[r²SCAN+rVV10] α-quartz SiO2(10-10) with 7.6 vicinal silanols per nm², C atom (in C2H8N, which has no bond to the surface; bonded to 3 H and N; one of 2 alike) of reacted HNMe2 (turned into C2H8N (with H from the slab, with no bond to the surface)), coverage 0.76 per nm² (remark: other products may be lower): bond length C-H = 1.09 Å, bond length C-N = 1.47 Å, height above the adsorbate-free surface's top heavy atom = 2.1 Å